DFT results

revTPSS gives CdSe (No. 194) an energy relative to the wurtzite structure of 78.22 meV/atom. PET-OMAD-S (machine-learned potential) predicts that beta-BeO has an energy relative to the wurtzite structure of 17.27 meV/atom. Tersoff (force field) predicts that 3C-SiC (F-43m) has an energy relative to the wurtzite structure of 0.00 meV/atom. PBEsol gives rock-salt CdS (No. 225) an energy relative to the wurtzite structure of 87.46 meV/atom. GFN1-xTB (tight binding) predicts that BN (No. 194) has an energy relative to the wurtzite structure of 1956 meV/atom. PBEsol predicts that ZnO (F-43m) has an energy relative to the wurtzite structure of 6.79 meV/atom. revPBE predicts that ZnSe (No. 194) (remark: doubtful: it includes the strain energy of another functional's geometry) has an energy relative to the wurtzite structure of 348.1 meV/atom. Stillinger-Weber (force field) predicts that ZnTe has an energy relative to the wurtzite structure of 0.00 meV/atom.